DFT results

crystal & case & functional & remark & shift of the vacuum level from the unmodified surface (against the potential deep in the slab) [eV] \\
\hline
previously adsorbate-free (110) face of rutile-structure GeO₂ in which 2 chlorine atoms take the place of each of 1.9 oxygen atoms per nm² & surface unit cell of 1.07 nm² & RPBE//r2SCAN+rVV10 & sensitive to the slab's thickness & 0.10 \\
initially bare Ge(100), with buckled dimers (p(2×2)), after adsorbing 3.1 I per nm² & 1.28 nm² cell & rev-vdW-DF2//r2SCAN+rVV10 & r2SCAN+rVV10 missed its lab check on level shifts & 0.55 \\
4H-SiC(000-1) with each top C singly capped by H, 9.2 H per nm² of which are replaced by F & surface unit cell of 0.98 nm² & rev-vdW-DF2//r2SCAN+rVV10 & a rebuilt layer, which a real surface needn't reach; on the hexagonally stacked one of this polytype's two terraces; r2SCAN+rVV10 missed its lab check on level shifts; this coverage is unstable against its neighbours, or a lower structure was missed & 3.57 \\